{"formula": "orthorhombic ScTi3", "sg": "Cmcm", "xc": "LDA", "electronic DOS in a window of about ±0.2 eV centered on the Fermi energy [states/eV per atom]": 0.943}
{"formula": "arsenopyrite-type FeAsTe", "xc": "MACE-MPA-0 (machine-learned potential)", "atomic volume [A^3/atom]": 17.9}